Simulation summary

According to r²SCAN+rVV10, initially bare InP(110), after adsorbing 1.4 I per nm² (1.47 nm² cell) (remark: from a provisional projection) has an initial mean ICOHP of intact P–In backbonds, surface P later bonded to 1 added I of -4.80 eV and a bond-averaged ICOHP for intact back bonds from surface P with 1 added I to neighboring In, after modification of -4.10 eV.